LaRu [No. 194] was studied in r2SCAN, where its shear elastic modulus equals 23.1 GPa, its Young modulus equals 63.7 GPa, its Poisson's ratio equals 0.38, its calculated density equals 7.82 g/cm3, its bulk modulus (K) equals 86.5 GPa and its universal elastic anisotropy index equals 2.0. ZnSnAsP [R3m] was studied in r2SCAN, where its compression modulus equals 62 GPa.